Simulation summary

ωB97M-V//ωB97X-D3(BJ) run on reaction CF3SF5(g) → SF5CF2(g) + F(g), parent molecule: trifluoromethylsulfur pentafluoride (remark: not checked against measurements) finished: dissociation energy at 0 K = 5.27 eV
CCSD(T)//ωB97X-D3(BJ) run on reaction YH2(NH2)(g) → YH2(g) + NH2(g) (remark: not checked against measurements) finished: dissociation energy at 0 K = 4.42 eV
B2GP-PLYP-D3(BJ)//ωB97X-D3(BJ) run on reaction HfF(NH2)(g) → Hf(NH2)(g) + F(g) (remark: not checked against measurements; the spin-orbit correction may lower a closed shell slightly too much) finished: dissociation energy at 0 K = 6.88 eV
CCSD(T)//ωB97X-D3(BJ) run on reaction WS3(g) → WS2(g) + S(g) (remark: not checked against measurements; some of this molecule's thresholds have a large triples correction; a ground state's spin is unsure) finished: dissociation energy at 0 K = 4.82 eV